Simulation summary

A Bi$_{\mathrm{Zn}}$ center in wurtzite ZnO [P6$_{3}$mc, No. 186] (charge +2, spin 1/2, about C3v symmetry, nucleus: Zn with 4 O at 1.92 to 2.05 Å, 2.05 Å from the atom with the most spin, mean of 6 alike) was studied in r2SCAN on HSE06 geometries (remark: the isotropic part lacks core polarization), where its isotropic hyperfine coupling constant of ⁶⁷Zn equals -3.23 MHz and its ⁶⁷Zn anisotropic hyperfine constant b (A∥ = a + 2b) equals 0.41 MHz.